Computed values

compound & symmetry & case & method & remark & result \\
\hline
cleavage of TiCl$_4$* into TiCl$_3$* + Cl* on an Al$_3$Ti(110) slab terminated by Al and pre-covered by 3.6 CH$_3$CH(CH$_2$)CH$_3$ per nm² & - & surface cell area 1.4 nm² & optB88-vdW//rev-vdW-DF2 & the same calculation in rev-vdW-DF2 missed its lab check on clean surfaces' barriers; the layer rearranges into a higher form than its reference, and a lower one may exist; getting through the layer probably has a higher barrier; it binds differently on the clean surface & ΔE$_{TS}$ relative to the clean surface (gas-phase reference for both) 2.09 eV \\
wurtzite AlN with Mg on 4.17% of the cation sites and Ge on 4.17% of the cation sites & - & stress-free, one quasi-random Al44Mg2Ge2N48 cell, uniform polarization reversal through the layered hexagonal structure & r²SCAN+rVV10 & not checked against measurements & switching barrier E$_b$ 233.7 meV per formula unit; end-point energy difference of the switching path (final minus initial) at fixed dopant arrangement 1.4 meV per formula unit; c-axis spontaneous polarization, half the polarization change on switching 134.5 μC cm⁻² \\
O vacancy with 2 N in place of 2 O beside it near the interface of Al2O3 on Si(001) & - & 0.2 Å inside the amorphous Al$_2$O$_3$ layer from interface 1, the top (001) Si face & hybrid DFT (HSE06) & one site in one model; a metastable level; its rebonding leaves an atom further out short of a bond; its depth differs with its charge; this method missed its lab check & Fermi energy relative to the Si VBM at which charge states +1 and 0 are equally stable 0.41 eV; Fermi energy relative to the Si VBM at which charge states 0 and -1 are equally stable 0.45 eV \\
corundum (Al$_2$O$_3$) & - & Pt in an interstitial position ($\mathrm{Pt_{i}}$), lowest-energy structure on the migration pathway & hybrid DFT (HSE06) & depends on the cell's size; a rival form or path lies close; not checked against measurements & lowest principal elastic dipole moment at charge 0 (positive sign: defect expands the lattice) 33.5 eV; intermediate principal elastic dipole component, charge 0 (sign convention: positive = expansive) 36.5 eV; highest principal component of the elastic dipole tensor, P$_{max}$ (charge state 0, positive for expansion of the host) 48.6 eV \\
adsorbed N on the (2×1)-reconstructed Si(100) surface with each dimer atom capped by one Br & - & adsorbate surface density 0.85 × 10¹⁸ m⁻² & ωB97M-V//r²SCAN+rVV10 & not checked against measurements; distant slab atoms move, so it may depend on the cell's size; a bond of the surface opens & adsorption energy (negative if bound) -4.54 eV; binding energy relative to ½ N$_2$ (negative = more stable than ½ N$_2$) 0.47 eV \\
gas-phase dissociative ionization e⁻ + V(NtBu)Br3 → V(NtBu)Br2⁺ + Br + 2 e⁻ & - & - & B2GP-PLYP-D3(BJ)//ωB97X-D3(BJ) & not checked against measurements & 0 K thermochemical threshold energy 11.30 eV \\
amorphous SiO2 with 4.1 OH per nm² & - & gain peak (mostly the O-H stretch of weakly hydrogen-bonded OH bonded to Si) in the infrared difference spectrum (after less before, reacting groups only, field normal to the surface, 20 cm-1 line width) of the step O-H* + SiMe3Cl → O-SiMe3* + HCl, 1.5 nm² cell & r²SCAN+rVV10 & such values missed their lab check in r2SCAN+rVV10; one small patch, and a learned potential made the glass; the product may have lower forms & harmonic vibrational wavenumber ν̃ 3780 cm^-1 \\
ordered Hf$_{0.5}$Zr$_{0.5}$O$_2$ & Cmmm, No. 65 & Pd dopant on a Zr site ($\mathrm{Pd_{Zr}}$) & G0W0 from r²SCAN + r²SCAN relaxation energies & less sure for a partly filled d or f shell; a charge may not be stable; the host's gap may be too narrow; not converged with the cell's size; not checked against measurements & (0/-) level relative to the valence band maximum 2.48 eV; (3-/4-) level relative to the valence band maximum 4.42 eV \\
freestanding (101)-oriented tetragonal Hf$_{0.5}$Zr$_{0.5}$O$_2$ (P42/nmc) thin film with a thickness of 6 cation layers & - & Miller indices w.r.t. a = 3.6, b = 3.6, c = 5.2 Å, alternating Hf/Zr planes, clean, 1 V_O and 1 Ba_Hf per 45 Å², dopants in the outermost cation plane & r²SCAN+rVV10 & not checked against measurements; the doped film is only metastable & average effective coordination number of Ba 6.7; ⟨d$_{bond}$⟩ of Ba 2.620 Å; average Bader effective charge of Ba 1.59 e; shortest Ba–V_O distance 4.13 Å; average change in host bond vectors far from the dopant sites 0.02 Å \\
amorphous indium gallium oxide with an atomic In:Ga ratio of 1:2 & - & O atom (bonded to 3 Ga; 3.91 Å from the defect) at interstitial H (charge -1; as a hydroxyl; nearest metals Ga at 2.4 Å, In at 2.7 Å, Ga at 2.8 Å, Ga at 3.1 Å and Ga at 3.2 Å) & LAK on r²SCAN geometries & such values missed their lab check; a learned potential made the glass; metals trap two of the electrons, and in HSE06 such forms are almost never as stable as charge +1; includes a lasting rearrangement of the glass & nuclear quadrupole coupling constant C_Q of ¹⁷O 6.28 MHz \\
aqueous reaction in which HF breaks the Ge-Ge bond of the Ge model cluster Ge(GeH$_3$)(OH)$_2$-GeH$_3$ & - & 6 extra explicit H2O, [etchant] = 1 M, direct, adduct-free alternative to the lowest pathway found & LC-ωPBE-D3(BJ)/SMD//B3LYP-D4 & this method missed its lab check; ωB97M-V's barriers for Ge and SiGe are far above those from measured etch rates & ΔG‡ at 25 °C (maximum rise in G from the reactants or any prior minimum) 150.2 kJ/mol \\
InGaZnO$_4$ & P2/m, No. 10 & W–vacancy complex ($\mathrm{W_{In}}$–$\mathrm{V_{Zn}}$), ordered-cation cell, In site, coordination number 6 (O), d$_{avg}$ = 2.19 Å, M = 1 μB (q = +2), M = 0 μB (q = +1) & HISS & such values missed their lab check & E$_{em}$ for electron capture at q = +2 (vertical, if radiative) 1.43 eV; vertical hole photoionization energy of the defect in charge state +2 2.61 eV \\
H$_2$* → 2 H* on the (112) facet of tetragonal WSi$_2$, Si-terminated and precovered with 9.6 Cl per nm² & - & surface cell area 1.24 nm² & optB88-vdW//rev-vdW-DF2 & the same calculation in rev-vdW-DF2 missed its lab check on clean surfaces' barriers; a stray imaginary mode, so a lower structure may lie near; the surface itself rearranges; the layer rearranges into a lower form than its reference; the barrier may be far too high, as the path may not begin at the reactant's lowest pose; the saddle has no imaginary mode on a rigid slab; counts from the reactant's rearranged layer; the search may have missed a lower arrangement of the layer; may include a further rebuilding of the surface; DFT didn't follow the whole path & forward barrier E$_a$,fwd, referenced to the adsorbed reactant 0.70 eV \\
RhAl & Pm-3m, No. 221 & Re diffusion via vacancies, substitutional on the Rh site, paired with V_Rh & PBEsol on r²SCAN geometries & the same calculation in r2SCAN missed its lab check & activation energy for diffusion with a frozen-in vacancy concentration 4.50 eV \\
Ta diffusion along the coincidence interface of Rh(111) with O-terminated α-quartz SiO2(0001) & - & matched at 13:4 surface cells, rotated by 13.9°, SiO2 strained by -1.5% and -1.5% & RPBE & the same calculation in r2SCAN missed its lab check; an idealized interface; metastable, as the host can rebuild around the defect & E$_{segr}$ vs the solute in its ground-state site in bulk Rh (<0 = bound) -2.44 eV \\
β-Si$_3$N$_4$(0001) surface terminated with 6.0 NH$_2$ and 6.0 NH per nm² & - & band of the antisymmetric Si-N stretch of NH bonded to two Si (one mode per cell) at the reacting site after the step N-H* + MoCl5 → N-MoCl4* + HCl, cell area 1.5 nm² & rev-vdW-DF2 & not checked against measurements; other bonds also changed, which the equation doesn't show; the product may have lower forms; less sure, as it couples to atoms that were held & out-of-plane IR intensity per cell 1.0 km/mol \\
amorphous gallium zinc oxide with an atomic Ga:Zn ratio of 1:2 & - & Zn atom (neighbours O at 1.95, 1.95 and 2.05 Å; H at 1.75 Å; nearest metal Zn at 2.86 Å; 1.75 Å from the defect) at interstitial H (charge -1; as H on metal; nearest metals Zn at 1.7 Å, Zn at 1.8 Å, Zn at 1.9 Å, Zn at 2.6 Å and Zn at 3.3 Å) & HSE06 ΔSCF on r²SCAN geometries & not checked against measurements; a learned potential made the glass; usually not the lowest form at this charge; without the cell's charged background, about 0.2 eV higher per unit of positive charge & Zn 2p BE shift vs. mean Zn BE of the defect-free film 0.40 eV \\
a regular O atom (as a self-trapping site) near the interface of amorphous Al2O3 on amorphous InGa3Zn2O8 & - & 1.9 Å into the amorphous Al2O3 from interface 2, at a site bonded to 2 Al & HISS & one site in one model; the same calculation in HSE06 missed its lab check & defect level (+2/+1) above E$_V$ of a-InGa$_3$Zn$_2$O$_8$ 1.36 eV; defect level (+1/0) above E$_V$ of a-InGa$_3$Zn$_2$O$_8$ 1.30 eV \\
aqueous oxidation of the Si-Sb bond of Si(OH)3-SbH2 (a cluster model of antimony-doped silicon) by HO2⁻ & - & reactants plus 3 explicit H2O, etchant conc. 1 M, multistep oxidative route & ωB97M-V/SMD//B3LYP-D4 & this method missed its lab check & G$_{rel}$ of the reactant complex (RC) at 25 °C, with the infinitely separated reactants set to zero -15.3 kJ/mol; relative Gibbs energy of TS1 (Si-O formation, 25 °C, separated reactants taken as zero) 20.9 kJ/mol; ΔG(INT) vs. separated reactants (adduct, 25 °C) -0.8 kJ/mol; TS2 free energy at 25 °C referenced to infinitely separated reactants (Sb-O bond making, Si-Sb and O-O bond breaking, H transfer) 6.4 kJ/mol; relative Gibbs energy of the post-reaction complex (25 °C, separated reactants as zero) -440.8 kJ/mol \\
pristine C54 TiSi$_2$(001) & - & surface Ti atom (bonded to 7 Si, and to N of the adsorbate; 0.1 Å above the adsorbate-free surface's top heavy atom; one of 2 alike) beside intact adsorbed Zr(NMe2)4, adsorbed at a surface density of 0.64 × 10¹⁴ per cm² & r²SCAN ΔSCF on r²SCAN+rVV10 geometries & its lab check passed, but had no case like this; the thin slab distorts; the surface is metastable, as it has a lower form; its calibration, in a metal, may not carry over; a bond of the surface opens & Ti 2p3/2 core-level binding energy (CLBE, Fermi-level reference, aligned to one measured peak) 454.07 eV \\
amorphous indium zinc oxide with an atomic In:Zn ratio of 1:2 & - & O atom (bonded to 4 Zn; 3.46 Å from the defect) at an O vacancy with one H 2.4 Å away (charge -1; as H on metal; the missing O was bonded to 2 In and 2 Zn; the metals nearest to the vacant site are In at 1.8 Å, Zn at 2.2 Å, In at 2.4 Å, Zn at 2.4 Å and Zn at 3.5 Å) & DFT (r2SCAN) & not checked against measurements; a learned potential made the glass; it may ionize in a larger cell; metals trap two of the electrons, and in HSE06 such forms are almost never as stable as charge +1; without the cell's charged background, about 0.2 eV higher per unit of positive charge; with the core hole its sign may differ & initial-state O 1s binding energy relative to the average for oxygen in the defect-free film 0.24 eV; O 1s BE shift (initial state only, same atom, defective minus pristine) -0.10 eV \\
pristine (001) facet of monoclinic-phase WO$_3$ & - & ordered monolayer of the phosphonic acid C7H9O3P (R-PO(OH)2 → RPO3H* + H*, R = benzyl, H* on a surface anion) & rev-vdW-DF2 & this kind of calculation missed its lab check; at one density or more, protons moved, so the layer isn't quite the equation's product & preferred areal density based on per-molecule energy (1.84 versus 3.69) 3.69 molecules/nm² \\
Ni at the Σ = 19 (331)[1-10] symmetric tilt boundary in face-centered cubic Cu & - & solute in place of Cu, solute density per area 0.9 nm⁻² & LAK + Landauer transport & the same calculation in r2SCAN missed its lab check on pure metals' clean boundaries; the solute hardly binds there; the solute's site lies off the boundary plane; may not be converged & solute-induced increase in specific grain boundary resistance 0.008 fΩ m²; ASR (area-specific resistance) 0.272 fΩ m²; mean electron reflection probability 23.9 %; Landauer–Büttiker conductance per unit area 0.8784 ×10¹⁵ S/m² \\
amorphous indium gallium oxide with an atomic In:Ga ratio of 2:1 & - & O atom (bonded to 3 In; 2.89 Å from the defect) at interstitial H (charge -1; as H on metal; nearest metals In at 1.7 Å, In at 2.7 Å, In at 2.9 Å, In at 3.3 Å and In at 3.4 Å) & HSE06 on r²SCAN geometries & such values missed their lab check; a learned potential made the glass; usually not the lowest form at this charge; includes a lasting rearrangement of the glass & nuclear quadrupole coupling constant C_Q of ¹⁷O 4.93 MHz \\